Computed values

## non-crystalline In-Ga oxide of metal composition In:Ga = 1:5, Ga atom (bonded to 4 O; 3.05 Å from the defect) at an O vacancy with one H 3.2 Å away (charge -1; as H on metal; the missing O was bonded to 3 Ga; the metals nearest to the vacant site are Ga at 1.6 Å, In at 1.8 Å, Ga at 2.1 Å, Ga at 3.1 Å and Ga at 3.4 Å)
r²SCAN results
remark: not checked against measurements; a learned potential made the glass; metals trap two of the electrons, and in HSE06 such forms are almost never as stable as charge +1; without the cell's charged background, about 0.2 eV higher per unit of positive charge; with the core hole its sign may differ
initial-state Ga 1s binding-energy shift (relative to its element's mean in the defect-free film): 0.30 eV
initial-state Ga 1s binding-energy shift (relative to the same atom without the defect): 0.10 eV